Calculated properties

[r2SCAN+rVV10 with HSE06 band edges] MgAl₂O₄ (110) [Fd3̄m] on top of BiScO₃ (010) [Cc]: valence band offset of the film with respect to the substrate = -0.920 eV, conduction band offset of the film with respect to the substrate = 2.76 eV
[r2SCAN+rVV10 with HSE06 band edges] F-43m InAs(110) on R-3m RbTmO2(10-14) (remark: 4f levels left out): valence band offset of the film with respect to the substrate = 1.66 eV, conduction band offset of the film with respect to the substrate = -3.17 eV